We ran DFT-PBEsol on Na2Ga2TeSe3 (space group C2, #5) and found that its volume is 28 Å³ per atom.